Calculations on CoIr2Ni in C2/m with r²SCAN + SOC yield an orbital moments (spins along [1 0 0.37], Co) of 0.113 μB, an orbital moments (spins along [1 0 0.37], Ni) of 0.059 μB, an orbital moments (spins along [1 0 0.37], Ir) of 0.008 μB, an orbital moments (spins along b, Co) of 0.095 μB, an orbital moments (spins along b, Ni) of 0.016 μB and an orbital moments (spins along b, Ir) of 0.075 μB.

Calculations on Br7Cs3Ir in P4/mbm with r²SCAN+rVV10 yield a sizes of spin moments (with spin-orbit coupling, Ir) of 0.11 μB.